Q: What does ωB97X-D3(BJ) give for gaseous Cr(CO)5(SMe2)⁺ (doublet, cation of: pentacarbonyl(dimethyl sulfide)chromium)?
A: The ZPE correction is 3.274 eV.

Task: estimate the ωB97X-D3(BJ) result for gaseous NbF5(py)⁻ (doublet, anion of: pentafluoro(pyridine)niobium).
Answer: ZPE correction 2.746 eV

Q: What does ωB97X-D3(BJ) give for gaseous PtCl2(cod)⁻ (doublet, anion of: dichloro(1,5-cyclooctadiene)platinum)?
A: The ZPE correction is 5.034 eV.

Q: What does ωB97X-D3(BJ) give for gaseous YEt2(NH2) (name: amidodiethylyttrium)?
A: The ZPE correction is 4.065 eV.

Task: estimate the ωB97X-D3(BJ) result for gaseous SeMe(OtBu)⁻ (doublet, anion of: (tert-butoxo)(methyl)selenium).
Answer: ZPE correction 4.375 eV

Task: estimate the ωB97X-D3(BJ) result for gaseous Mn(iPr-amd)2⁺ (quintet, cation of: bis(N,N'-diisopropylacetamidinato)manganese).
Answer: ZPE correction 13.441 eV